Q: What does rev-vdW-DF2 give for CH3OH adsorbed on Rh(111) precovered with 1.3 hfac per nm² (1.57 nm² cell, hfac: hexafluoroacetylacetonate) (remark: this method missed its lab check on clean surfaces)?
A: The E_ad (negative = bound) is -1.16 eV.